First-principles data

Si(111) with a full OH monolayer on the surface Si atoms, after 0.9 nm⁻² of the OH have been replaced by Cl, reaction OH(surface) + HCl(g) → Cl(surface) + H2O(g), 1.15 nm² cell by r2SCAN+rVV10 (remark: this method missed its lab check on metals) -> ΔE$_r$ averaged over coverage from 0 to this value -0.20 eV
Ge(110), with one H on each top Ge atom, after adsorbing 1.5 O per nm², reaction H2O(g) → O(surface) + H2(g), 1.36 nm² cell by rev-vdW-DF2//r2SCAN+rVV10 (remark: r2SCAN+rVV10 missed its lab check on metals) -> ΔE$_r$ averaged over coverage from 0 to this value -0.19 eV